Simulation summary

Compound	Space group	System	Theory	Remark	Calculated band gap [eV]
HfZr2ZnP	#36	-	GAM	doubtful: it relaxed to a cell whose proportions differ from the given one's by over 8%	0.00
Y2ZnIn	-	(110) thin film, thickness ≈ 8 Å	LDA	-	0.00
B11 TiAg	P4/nmm	(101) surface, 13.5 Å film	HISS	-	0.00
MgAg2Cu (100) surface	#119	9.8 Å thick film	r2SCAN+rVV10	-	0.00
WNi3Zn2 (110) surface	#123	7.5 Å thick film	HSE12s	-	0.00
Sc5Sb4Se (100) surface	#71	8.1 Å thick film	SOGGA	-	0.00
Zr4Zn3Al	P4/mmm	-	GGA-PBEsol	-	0.00
HfSSe	C2/c	-	HSE12s	-	1.48